Formula & Symmetry & System & Theory & Result & observed \\
\hline
In$_{7}$Ir$_{9}$S$_{24}$ & R3 & - & r2SCAN+rVV10 & maximum directional lattice thermal conductivity at 300 K from the Boltzmann transport equation with r2SCAN 6.88 W/(m·K) & - \\
As$_{11}$Si$_{15}$ & P2/m & temperature: 300 & Boltzmann equation in r2SCAN & r2SCAN average phonon linewidth-to-frequency ratio at 300 K 0.3 %; r2SCAN BTE coherent share of κ$_{lat}$ at 300 K 1.00 % & - \\
Li$_{2}$O$_{3}$Ti & Fddd & - & r2SCAN+U & crystal density 3.45 g/cm3; E$_{hull}$ (compound itself excluded from the hull) -55 meV atom⁻¹ & Li2O3Ti (β, C2/c): density 3.413 g/cm³ (ceramic, biphasic sample, nominal 20 mol% Li2O3Ti in Li4SiO4, XRD Rietveld refinement) \\
B$_{2}$MgO$_{6}$Si & R-3 & - & BSE on r2SCAN & B K-edge XLD 29.60 Mb & - \\
Ba$_{2}$Te$_{4}$Th & Pbam & temperature: 900, bands: hse06, carriers: electrons, doping: 19 & AMSET without the carriers' screening of phonons (r2SCAN's bands fitted to HSE06's, with spin-orbit coupling) & S (AMSET, n$_{e}$ = 10¹⁹ cm⁻³, T = 900 K) -386 μV/K; peak n-type thermoelectric power factor S²σ at 900 K from AMSET 2.6 μW/(cm K²); AMSET power factor at 900 K and optimal electron doping along the most favourable axis 6.3 μW/(cm K²); n-type power factor anisotropy at 900 K (AMSET, best-axis peak over worst-axis value at the same doping) 11.1; ZT at optimal n-type doping (T = 900 K, assumed κ$_{L}$) 0.21 & - \\
ordered CdSb$_{0.5}$As$_{0.5}$ & P2$_{1}$/c & - & r2SCAN+rVV10 & κ$_{lat}$ along the a axis at 300 K from the phonon Boltzmann equation in r2SCAN 0.45 W/(m·K); lattice thermal cond. κ$_{latt}$ ∥ b (T = 300 K, r2SCAN, Boltzmann eq.) 0.65 W/(m·K); c-axis κ$_{lat}$ at 300 K from first-principles Boltzmann transport (r²SCAN) 0.62 W/(m·K); phonon mean-free-path at a normalised accumulated thermal conductivity of 0.5 at 300 K (Peierls–Boltzmann equation, r²SCAN) 13.3 nm; direction-averaged phonon thermal conductivity of the isotopically pure crystal at 300 K from the Boltzmann transport equation with r2SCAN 0.57 W/(m·K); r2SCAN BTE 4ph share of heat-carrying phonon scattering at T = 300 K 29.0 % & - \\
SrTe$_{3}$Tl$_{4}$ & I4/mcm & temperature: 600, bands: hse06, carriers: holes, doping: 19 & r2SCAN's bands fitted to HSE06's (with spin-orbit coupling) & HSE06+SOC band gap of the bands used 0.47 eV & - \\
ordered Ga$_{0.2}$Al$_{0.8}$P & Cmc2$_{1}$ & - & evGW0 & calculated E$_{gap}$ 2.9 eV & - \\
InC3Te & P-6m2 & - & rev-vdW-DF2 & heat of formation -0.1 eV per atom & - \\
MgSiZn & Cmmm & - & Meep, on r2SCAN & wire grid polarizer contrast ratio at 365 nm 33.9 dB; WGP transmission T (λ = 365 nm) 70 % & - \\
B$_{4}$Dy$_{12}$Pb$_{3}$Sn & Im-3m & (310) slab & DFT (r2SCAN) & E$_{surf}$ 1.3 J m⁻² & - \\
orthorhombic BaSi2 & Pnma & - & DD-r2SCANH with spin-orbit coupling & calculated E$_{gap}$ 1.4 eV & band gap 1.3 eV \\
Fe$_{2}$O$_{3}$ & I4$_{1}$/amd & - & r2SCAN+U & maximum on-site magnetic moment 3.90 μ_B; spontaneous magnetization 0.00 T; energy by which FM order is favored over the best competing order -256 meV per magnetic atom & Fe2O3 (α, R-3c): ordered moment 4.9 μB (for Fe, 4.2 K); Fe2O3 (γ): saturation magnetisation 0.503 T \\
CuBS2 & P-4m2 & - & DFT (r2SCAN) & elastic shear modulus 68 GPa; Young modulus 171 GPa & - \\
NSV$_{2}$ & P6$_{3}$/mmc & - & DFT (r2SCAN) & average volume per atom 12 A^3/atom & - \\
In2GaGeS3 & P-3m1 & - & r2SCAN with independent particles and HSE06's gap, at long wavelengths & zero-frequency birefringence at the independent-particle level 0.139; index of refraction n(λ → ∞) at the independent-particle level 2.75 & - \\